Calculated properties

NaNdO2 [I41/amd]
functional: DFT-r2SCAN
remark: doubtful: it includes the strain energy of another functional's geometry
formation energy: -2.92 eV per atom

K5PH2 [P4/mmm]
functional: PBE+D3(BJ)
formation energy: -0.17 eV per atom